{"compound": "orthorhombic CaPdPtGa5", "space_group": "Imm2, No. 44", "method": "r2SCAN", "Im ε_inter at ħω = 0.5 eV": 44, "Im ε_inter at ħω = 0.75 eV": 39, "Im ε_inter at ħω = 1 eV": 41, "Im ε_inter at ħω = 1.25 eV": 36, "Im ε_inter at ħω = 1.5 eV": 36, "Im ε_inter at ħω = 2 eV": 24}
{"compound": "tetragonal Ca2Ir3PdSn4", "space_group": "P-4m2, No. 115", "method": "r2SCAN", "Im ε_inter at ħω = 3 eV": 7.6, "Im ε_inter at ħω = 5 eV": 5.8}
{"compound": "orthorhombic SrAgGaAl2", "space_group": "Imm2, No. 44", "method": "r2SCAN", "Im ε_inter at ħω = 3 eV": 14, "Im ε_inter at ħω = 5 eV": 4.8}
{"compound": "ScHfZrAl", "space_group": "Pmmm", "method": "r2SCAN", "Im ε_inter at ħω = 0.5 eV": 66, "Im ε_inter at ħω = 0.75 eV": 50, "Im ε_inter at ħω = 1 eV": 39, "Im ε_inter at ħω = 1.25 eV": 36, "Im ε_inter at ħω = 1.5 eV": 33, "Im ε_inter at ħω = 2 eV": 22}
{"compound": "PdPtB", "space_group": "Pmn21", "method": "r2SCAN", "Im ε_inter at ħω = 0.5 eV": 20, "Im ε_inter at ħω = 0.75 eV": 14, "Im ε_inter at ħω = 1 eV": 8.1, "Im ε_inter at ħω = 1.25 eV": 5.5, "Im ε_inter at ħω = 1.5 eV": 7.8, "Im ε_inter at ħω = 2 eV": 17}
{"compound": "orthorhombic Y5P4Te", "space_group": "Immm, No. 71", "method": "r2SCAN", "Im ε_inter at ħω = 0.5 eV": 16, "Im ε_inter at ħω = 0.75 eV": 3.9, "Im ε_inter at ħω = 1 eV": 1.6, "Im ε_inter at ħω = 1.25 eV": 0.96, "Im ε_inter at ħω = 1.5 eV": 1.1, "Im ε_inter at ħω = 2 eV": 6.3}
{"compound": "Ba2Zn4InAl3", "space_group": "P-4m2", "method": "r2SCAN", "Im ε_inter at ħω = 3 eV": 14, "Im ε_inter at ħω = 5 eV": 4.5}
{"compound": "monoclinic Sr2SbO2Te2", "space_group": "C2/m, No. 12", "method": "r²SCAN+rVV10", "Im ε_inter at ħω = 0.5 eV": 0.00, "Im ε_inter at ħω = 0.75 eV": 0.04, "Im ε_inter at ħω = 1 eV": 0.13, "Im ε_inter at ħω = 1.25 eV": 0.56, "Im ε_inter at ħω = 1.5 eV": 3.3, "Im ε_inter at ħω = 2 eV": 6.9}
{"compound": "cubic In7Te", "space_group": "Fm-3m, No. 225", "method": "r2SCAN", "Im ε_inter at ħω = 3 eV": 11, "Im ε_inter at ħω = 5 eV": 2.2}
{"compound": "tetragonal Zr2FeAu", "space_group": "P4/mmm, No. 123", "method": "r2SCAN", "Im ε_inter at ħω = 0.5 eV": 79, "Im ε_inter at ħω = 0.75 eV": 55, "Im ε_inter at ħω = 1 eV": 31, "Im ε_inter at ħω = 1.25 eV": 26, "Im ε_inter at ħω = 1.5 eV": 19, "Im ε_inter at ħω = 2 eV": 16}
{"compound": "tetragonal ScNbRu2", "space_group": "P4/mmm, No. 123", "method": "r2SCAN", "Im ε_inter at ħω = 0.5 eV": 32, "Im ε_inter at ħω = 0.75 eV": 31, "Im ε_inter at ħω = 1 eV": 25, "Im ε_inter at ħω = 1.25 eV": 22, "Im ε_inter at ħω = 1.5 eV": 20, "Im ε_inter at ħω = 2 eV": 33}
{"compound": "L12 PdCu3", "space_group": "Pm-3m, No. 221", "method": "r2SCAN", "Im ε_inter at ħω = 3 eV": 9.9, "Im ε_inter at ħω = 5 eV": 5.5}
{"compound": "tetragonal Hf2NbPd", "space_group": "P4/mmm, No. 123", "method": "r2SCAN", "Im ε_inter at ħω = 0.5 eV": 62, "Im ε_inter at ħω = 0.75 eV": 60, "Im ε_inter at ħω = 1 eV": 42, "Im ε_inter at ħω = 1.25 eV": 36, "Im ε_inter at ħω = 1.5 eV": 24, "Im ε_inter at ħω = 2 eV": 22}
{"compound": "orthorhombic SrRhSn2", "space_group": "Cmcm, No. 63", "method": "r2SCAN", "Im ε_inter at ħω = 3 eV": 11, "Im ε_inter at ħω = 5 eV": 6.4}
{"compound": "orthorhombic TiFeAl", "space_group": "Cmcm, No. 63", "method": "r2SCAN", "Im ε_inter at ħω = 3 eV": 17, "Im ε_inter at ħω = 5 eV": 8.8}
{"compound": "monoclinic BaPd3Zn9", "space_group": "C2/m, No. 12", "method": "r2SCAN", "Im ε_inter at ħω = 0.5 eV": 128, "Im ε_inter at ħω = 0.75 eV": 84, "Im ε_inter at ħω = 1 eV": 45, "Im ε_inter at ħω = 1.25 eV": 26, "Im ε_inter at ħω = 1.5 eV": 18, "Im ε_inter at ħω = 2 eV": 14}
{"compound": "orthorhombic Sc6Ru5Si", "space_group": "Cmmm, No. 65", "method": "r2SCAN", "Im ε_inter at ħω = 0.5 eV": 84, "Im ε_inter at ħω = 0.75 eV": 54, "Im ε_inter at ħω = 1 eV": 27, "Im ε_inter at ħω = 1.25 eV": 19, "Im ε_inter at ħω = 1.5 eV": 17, "Im ε_inter at ħω = 2 eV": 15}
{"compound": "orthorhombic YScPd2Al4", "space_group": "Amm2, No. 38", "method": "r2SCAN", "Im ε_inter at ħω = 0.5 eV": 42, "Im ε_inter at ħω = 0.75 eV": 29, "Im ε_inter at ħω = 1 eV": 27, "Im ε_inter at ħω = 1.25 eV": 30, "Im ε_inter at ħω = 1.5 eV": 26, "Im ε_inter at ħω = 2 eV": 18}
{"compound": "tetragonal HfPdAs2", "space_group": "P4/nmm, No. 129", "method": "r2SCAN", "Im ε_inter at ħω = 3 eV": 17, "Im ε_inter at ħω = 5 eV": 8.0}
{"compound": "cubic Mo6PtGe", "space_group": "Pm-3, No. 200", "method": "r2SCAN", "Im ε_inter at ħω = 0.5 eV": 105, "Im ε_inter at ħω = 0.75 eV": 75, "Im ε_inter at ħω = 1 eV": 74, "Im ε_inter at ħω = 1.25 eV": 48, "Im ε_inter at ħω = 1.5 eV": 49, "Im ε_inter at ħω = 2 eV": 43}
{"compound": "orthorhombic La3CuN", "space_group": "Pnma, No. 62", "method": "r2SCAN", "Im ε_inter at ħω = 0.5 eV": 56, "Im ε_inter at ħω = 0.75 eV": 40, "Im ε_inter at ħω = 1 eV": 34, "Im ε_inter at ħω = 1.25 eV": 27, "Im ε_inter at ħω = 1.5 eV": 21, "Im ε_inter at ħω = 2 eV": 14}
{"compound": "trigonal YAg8In3", "space_group": "P3m1, No. 156", "method": "r2SCAN", "Im ε_inter at ħω = 3 eV": 6.1, "Im ε_inter at ħω = 5 eV": 3.7}
{"compound": "hexagonal Ti3Cu4Si2", "space_group": "P-62m, No. 189", "method": "r2SCAN", "Im ε_inter at ħω = 0.5 eV": 45, "Im ε_inter at ħω = 0.75 eV": 37, "Im ε_inter at ħω = 1 eV": 33, "Im ε_inter at ħω = 1.25 eV": 32, "Im ε_inter at ħω = 1.5 eV": 30, "Im ε_inter at ħω = 2 eV": 27}
{"compound": "Ca4Rh2CuZn", "space_group": "P-6m2", "method": "r²SCAN+rVV10", "Im ε_inter at ħω = 0.5 eV": 82, "Im ε_inter at ħω = 0.75 eV": 25, "Im ε_inter at ħω = 1 eV": 15, "Im ε_inter at ħω = 1.25 eV": 13, "Im ε_inter at ħω = 1.5 eV": 11, "Im ε_inter at ħω = 2 eV": 12}
{"compound": "tetragonal Zr2IrAl8", "space_group": "P4/mmm, No. 123", "method": "r2SCAN", "Im ε_inter at ħω = 0.5 eV": 44, "Im ε_inter at ħω = 0.75 eV": 30, "Im ε_inter at ħω = 1 eV": 31, "Im ε_inter at ħω = 1.25 eV": 24, "Im ε_inter at ħω = 1.5 eV": 17, "Im ε_inter at ħω = 2 eV": 19}
{"compound": "SrPdSn3", "space_group": "I4mm", "method": "r2SCAN", "Im ε_inter at ħω = 3 eV": 15, "Im ε_inter at ħω = 5 eV": 6.0}
{"compound": "orthorhombic BaCu3In3", "space_group": "Pmmn, No. 59", "method": "r2SCAN", "Im ε_inter at ħω = 3 eV": 13, "Im ε_inter at ħω = 5 eV": 4.6}
{"compound": "hexagonal DyZnAl", "space_group": "P63/mmc, No. 194", "method": "r2SCAN", "Im ε_inter at ħω = 3 eV": 13, "Im ε_inter at ħω = 5 eV": 8.5}
{"compound": "tetragonal La5AgSn2", "space_group": "I4/mmm, No. 139", "method": "r2SCAN", "Im ε_inter at ħω = 3 eV": 11, "Im ε_inter at ħω = 5 eV": 7.2}
{"compound": "tetragonal V5Mo2Al", "space_group": "I4/mmm, No. 139", "method": "r2SCAN", "Im ε_inter at ħω = 3 eV": 27, "Im ε_inter at ħω = 5 eV": 10}
{"compound": "hexagonal Mg14ZnBi", "space_group": "P-6m2, No. 187", "method": "r2SCAN", "Im ε_inter at ħω = 0.5 eV": 179, "Im ε_inter at ħω = 0.75 eV": 105, "Im ε_inter at ħω = 1 eV": 74, "Im ε_inter at ħω = 1.25 eV": 53, "Im ε_inter at ħω = 1.5 eV": 36, "Im ε_inter at ħω = 2 eV": 16}
{"compound": "orthorhombic Y2Pd5Ag", "space_group": "Pbam, No. 55", "method": "r2SCAN", "Im ε_inter at ħω = 3 eV": 20, "Im ε_inter at ħω = 5 eV": 9.6}